Computed values

orthorhombic In5 N8 Y3 [Cmm2] by DFT (PBE) → theoretical smallest direct gap 1.249 eV
wurtzite aluminum nitride by PBEsol0 → theoretical smallest direct gap 6.182 eV [measured: band gap 6.2 eV (wurtzite, 300 K, direct)]
trigonal Ca1 Mg2 Sb2 [P-3m1], +1.2% [1-100] uniaxial strain by PBE0@PBE → theoretical smallest direct gap 2.494 eV
orthorhombic Ba4 O10 Ti3 [Cmce] by DFT-LDA → theoretical smallest direct gap 2.025 eV
orthorhombic H2 Mg2 O5 Si1 [Imm2] by rev-vdW-DF2 → theoretical smallest direct gap 4.595 eV
Y2ScInN4 [R-3m] by HSE06+D3(BJ)-ATM → theoretical smallest direct gap 2.598 eV
wurtzite zinc selenide by DFT (PBE) → theoretical smallest direct gap 1.178 eV [measured: band gap 2.8 eV (wurtzite)]
YScAl2O6 [P21/c] by r2SCAN meta-GGA → theoretical smallest direct gap 3.891 eV
As2Se3 (arsenic selenide), 2D sheet by r2SCAN meta-GGA → theoretical smallest direct gap 1.050 eV
rhombohedral Ge1 Si4 [R-3m], -0.75% [1-100] uniaxial strain by DFT (PBE) → theoretical smallest direct gap 1.170 eV
CuPt-ordered Ga2PAs, same cell size and shape as Al2PAs by DFT-LDA → theoretical smallest direct gap 0.552 eV [measured: GaP0.5As0.5 (alloy, F-43m): smallest direct gap 2.04 eV (polycrystal, 1e+17 carriers per cm³, 300 K, electroreflectance)]
orthorhombic LiTaO3 (lithium tantalate) [Cmcm] by HSE06@PBE → theoretical smallest direct gap 5.602 eV [measured: LiTaO3 (R3c): smallest direct gap 4.9 eV (298 K)]